Simulation summary

Calculations on Mn at the Σ11 (113)[1-10] symmetric tilt grain boundary in fcc Cu (substituting for Cu, 3.14 solute atoms per nm²) with LDA + Landauer transport (remark: the same calculation in r2SCAN missed its lab check on pure metals' clean boundaries; what a magnetic solute adds depends strongly on the functional; may not be converged) yield a specific resistance for spin-up electrons of 0.173 fΩ m² and a spin-resolved specific resistance (spin down) of 0.907 fΩ m².